DFT results

- FeRh4Ir4 (I4/mmm): r2SCAN meta-GGA shear modulus 171 GPa, Young's modulus 433 GPa, Poisson ratio 0.26, density 16.6 g/cm³, hydrostatic bulk modulus 304 GPa, universal anisotropy index 0.33
- BaLa2Pd9 (R-3m): r2SCAN meta-GGA shear modulus 30.7 GPa, Young's modulus 84.5 GPa, Poisson ratio 0.38, density 9.70 g/cm³, hydrostatic bulk modulus 114 GPa, universal anisotropy index 1.5
- ZrGeF6 (P2/c): r²SCAN+rVV10 shear modulus 19.7 GPa, Young's modulus 51.4 GPa, Poisson ratio 0.31, density 4.43 g/cm³, hydrostatic bulk modulus 32.3 GPa, universal anisotropy index 10
- Ba3Sr2Si2N6 (C2/c): r2SCAN meta-GGA shear modulus 34.4 GPa, Young's modulus 90.4 GPa, Poisson ratio 0.31, density 5.11 g/cm³, hydrostatic bulk modulus 79.7 GPa, universal anisotropy index 0.64